DFT results

Q: What does DFT-PBE give for a (11-20)-oriented surface of wurtzite BN (film 6.4 angstroms in thickness)?
A: The γ_surf is 2.2 J/m^2.